β-Si$_{3}$N$_{4}$, complex of Si-site Hf and Si-site Al (HfSi–AlSi), charge 0, spin 1/2, about Cs symmetry, nucleus: Si with 4 N at 1.71 to 1.72 Å, 1.72 Å from the atom with the most spin | DD-PBE0 on HSE06 geometries (remark: the isotropic part lacks core polarization) | isotropic hyperfine interaction with the ²⁹Si nucleus: 25.1 MHz | axial spin-dipolar term b of the ²⁹Si A-tensor (A∥ = a$_{iso}$ + 2b): 0.36 MHz
Ti3SiC2 in P63/mmc, V migration by the interstitial mechanism | optB86b-vdW on r2SCAN geometries | m_V, lowest-energy state: 0 μ_B
tetragonal SrTiO3 in I4/mcm, Sc on Ti's site next to Sc on Ti's site, charge 0, atom: Sc with 6 O at 2.02 to 2.09 Å, part of the defect | r2SCAN ΔSCF (remark: such values missed their lab check, which had only other elements) | ΔE$_{B}$(Sc 2p) relative to Sc_Ti (q = -1): 0.01 eV | initial-state term of ΔE$_{B}$(Sc 2p) (reference: Sc on the Ti site, defect charge -1): 0.01 eV | final-state relaxation contribution to the Sc 2p BE shift (reference: Sc on the Ti sublattice at charge -1): 0.00 eV
a-Al$_{2}$O$_{3}$ with Pt(111) top and bottom electrodes, O atom (bonded to 3 Al at 1.81 to 1.84 Å; 4.4 Å into the amorphous Al2O3 from the electrode's outer plane) in a stack | r2SCAN ΔSCF (remark: atoms' shifts narrowly missed their lab check; one small model of the interface; the oxide's binding energies are probably too high) | O 1s core-electron binding energy (CEBE) from the Fermi level, with one-line calibration to experiment: 531.01 eV
Be1 Se1 in F-43m, (110) facet, optimized 1×1 slab, 18.3 Å thick, cut between layers with spacing d = 1.83 Å, Be + Se termination at both top and bottom | DFT (r2SCAN) (remark: may be a surface state) | ionization potential (IP) of the highest occupied state: 6.22 eV
Si0.5Ge0.5(100)-(2×1), with one H on each dimer atom, etch step (*Ge)2(*SiH)Ge• + Br2(g) → (*Ge)2(*SiH)GeBr + Br(g) (the dangling bond taking Br from Br2), 1.22 nm² cell | HSE06-D3(BJ)//r2SCAN+rVV10 (remark: not checked against measurements; its electronic state is in doubt; one random arrangement of the alloy; other bonds change too; the by-product is still bonded; without the halogen atom's spin-orbit coupling) | relative energy of the adsorbed product state (separated reactants = 0): -2.08 eV
dissociation of adsorbed Hf(NH$_{3}$)Cl into adsorbed Hf(NH$_{3}$) and Cl on the Hf/N-terminated HfN(100) surface | r2SCAN+rVV10//rev-vdW-DF2 (remark: this method puts whole depositions too far uphill) | surface reaction energy ΔE, each adsorbate in its own cell: 0.55 eV
rutile TiO2 with 1 Dy for Ti and 1 interstitial H in 16 formula units, lowest arrangement found, stress-free, space group P1 | HSE06 on r2SCAN+rVV10 geometries (remark: not checked against measurements; the rutile cell can't hold a distortion that may lower it; 4f levels left out) | calculated VBM–CBM gap: 3.49 eV